Computed values

Calculations on CH3C(CH2)CC(CH2)CH3* + O* -> CH3C(CH)CC(CH2)CH3* + OH* on Ru (10-11) with r2SCAN+rVV10//rev-vdW-DF2 (remark: the same calculation in rev-vdW-DF2 missed its lab check) yield an activation energy relative to the separately adsorbed reactants of 1.24 eV.
With optB88-vdW//rev-vdW-DF2, we obtain for N(CH3)3* + O* -> CH3N(CH2)CH3* + OH* on Mo (110) (remark: the same calculation in rev-vdW-DF2 missed its lab check) an activation energy relative to the separately adsorbed reactants of 1.46 eV.
With rev-vdW-DF2, we obtain for the reaction TiBr4* + SiCl3* → TiBr3* + SiBrCl3* on Si/Ti-terminated C54-TiSi2(131) (axes a < b < c) (remark: this method missed its lab check; close to its periodic image, so may depend on the cell's size; further bonds break past the saddle; the top lies below the separated reactants or products) an activation energy relative to the separately adsorbed reactants of 1.43 eV.
With RPBE//rev-vdW-DF2, we obtain for the formation of Ta(CH3CH(CH2)CH3)I4* and Al(CH3CH(CH2)CH3)2I* from TaI4* and Al(CH3CH(CH2)CH3)3I* on the Al-terminated (110) facet of Al3Ta (remark: a lower path, on which other bonds change too, may exist; further bonds break past the saddle) an activation energy relative to the separately adsorbed reactants of 2.91 eV.
With rev-vdW-DF2, we obtain for the reaction CH3C(O)NCH2* + O* → CH3C(O)NCH* + OH* on Co(0001) (remark: this method missed its lab check) an activation energy relative to the separately adsorbed reactants of 1.10 eV.
With RPBE//rev-vdW-DF2, we obtain for acac_ad + NH3_ad → Hacac_ad + NH2_ad on the (211) surface of Rh (Hacac: acetylacetone (enol), acac: acetylacetonate) (remark: a lower minimum lies just before the saddle) an activation energy relative to the separately adsorbed reactants of 1.06 eV.
With optB88-vdW//rev-vdW-DF2, we obtain for the reaction TiCpCl3* + H* → TiCl3* + CpH* on Al-terminated Al3Ti(110) (remark: the same calculation in rev-vdW-DF2 missed its lab check; the path may rise further; a lower minimum lies just before the saddle; only an estimate, as no saddle converged; the top lies below the separated reactants or products) an activation energy relative to the separately adsorbed reactants of -0.06 eV.
With r2SCAN+rVV10//rev-vdW-DF2, we obtain for CH2CHCCH2* + O* -> CH2CCHCH* + OH* on Ir (111) (remark: the same calculation in rev-vdW-DF2 missed its lab check) an activation energy relative to the separately adsorbed reactants of 1.58 eV.